First-principles data

Task: estimate the HSE06 on r2SCAN geometries result for an O atom (bonded to 4 Zn; 3.81 Å from the defect) at an O vacancy holding one H (charge +1; as H on metal; the missing O was bonded to 1 In and 3 Zn; nearest metals Zn at 1.9 Å, In at 2.1 Å, Zn at 2.3 Å, Zn at 2.8 Å and Zn at 3.2 Å) in amorphous InZnO_x (In/Zn = 1/3) (remark: such values missed their lab check; a learned potential made the glass).
Answer: quadrupole coupling C_Q of ¹⁷O 1.41 MHz

Q: What does r2SCAN give for an O atom (bonded to 4 In; 3.01 Å from the defect) at an O vacancy (charge +2; the missing O was bonded to 3 In and 1 Zn; nearest metals In at 2.4 Å, In at 2.4 Å, In at 2.5 Å, Zn at 2.5 Å and Zn at 3.2 Å) in amorphous oxide with a metal composition of In:Ga:Zn = 4:1:1 (remark: such values missed their lab check; a learned potential made the glass)?
A: The quadrupole coupling C_Q of ¹⁷O is 0.80 MHz and the field-gradient asymmetry η is 0.81.

Q: What does r2SCAN give for an O atom (bonded to 1 In and 2 Ga; 3.44 Å from the defect) at an O vacancy (charge 0; the missing O was bonded to 2 In, 1 Ga and 1 Zn; nearest metals Zn at 1.5 Å, Ga at 1.6 Å, In at 2.3 Å, In at 2.6 Å and Zn at 3.8 Å) in low-density amorphous structure of InGaZnO4 at 5.53 grams per cubic centimetre (remark: such values missed their lab check; a learned potential made the glass)?
A: The quadrupole coupling C_Q of ¹⁷O is 4.24 MHz and the field-gradient asymmetry η is 0.45.

Q: What does LAK on r2SCAN geometries give for an O atom (bonded to 1 In and 3 Zn at 1.99 to 2.25 Å) in amorphous oxide with a metal composition of In:Ga:Zn = 5:1:6 (pristine, quenched model 4) (remark: such values missed their lab check; a learned potential made the glass)?
A: The quadrupole coupling C_Q of ¹⁷O is -1.26 MHz.

Q: What does r2SCAN give for an O atom (bonded to 2 Ga and 1 Zn; 2.61 Å from the defect) at interstitial H (charge +1; as a hydroxyl; nearest metals Zn at 2.4 Å, Zn at 2.5 Å, Zn at 2.7 Å, Ga at 3.1 Å and Ga at 3.1 Å) in amorphous oxide with a metal composition of In:Ga:Zn = 1:2:1 (remark: such values missed their lab check; a learned potential made the glass)?
A: The quadrupole coupling C_Q of ¹⁷O is 5.92 MHz and the field-gradient asymmetry η is 0.55.

Q: What does HSE06 on r2SCAN geometries give for an O atom (bonded to 3 In and 1 Ga; 2.97 Å from the defect) at interstitial H (charge -1; as a hydroxyl; nearest metals Zn at 2.5 Å, Ga at 2.5 Å, In at 2.7 Å, In at 2.8 Å and Ga at 3.0 Å) in amorphous oxide with a metal composition of In:Ga:Zn = 3:2:1 (remark: such values missed their lab check; a learned potential made the glass; metals trap two of the electrons, and in HSE06 such forms are almost never as stable as charge +1; the sign means little, as η is near 1)?
A: The quadrupole coupling C_Q of ¹⁷O is 2.19 MHz.

Task: estimate the LAK on r2SCAN geometries result for an O atom (bonded to 1 In and 2 Ga; 2.45 Å from the defect) at an O vacancy holding two H (charge +2; as one H on metal and a hydroxyl; the missing O was bonded to 2 In and 1 Ga; nearest metals Ga at 1.9 Å, In at 2.1 Å, In at 2.2 Å, Ga at 3.2 Å and Ga at 3.2 Å) in amorphous oxide with a metal composition of In:Ga:Zn = 1:3:2 (remark: such values missed their lab check; a learned potential made the glass).
Answer: quadrupole coupling C_Q of ¹⁷O 5.37 MHz

Task: estimate the r2SCAN with semicore states result for an O atom (bonded to 3 In at 2.07 to 2.17 Å) in amorphous oxide with a metal composition of In:Ga:Zn = 10:1:1 (pristine, quenched model 3) (remark: such values missed their lab check; a learned potential made the glass).
Answer: quadrupole coupling C_Q of ¹⁷O 6.39 MHz